Calculated properties

Q: What does a mean-field microkinetic model on optB88-vdW//rev-vdW-DF2 (worse than guessing on published processes) give for thermal ALD of HfSi from the precursor HfCl4 with SiHCl3 as second and H2 as third reactant on Si-terminated HfSi(210) (axes b < c < a) (doses: 10 Pa for 2 s then 100 Pa for 10 s then 100 Pa for 10 s, with 5 s purges) (remark: this model missed its lab check; some by-products' volatility is assumed; no growth of HfSi; that may be false, as this functional puts deposition too far uphill)?
A: The net Hf deposition per ALD cycle at 300 °C is 0.00 atoms/nm², the net Si deposition per ALD cycle at 300 °C is 0.00 atoms/nm², the net Hf deposition per ALD cycle at 400 °C is 0.00 atoms/nm² and the net Si deposition per ALD cycle at 400 °C is 0.00 atoms/nm².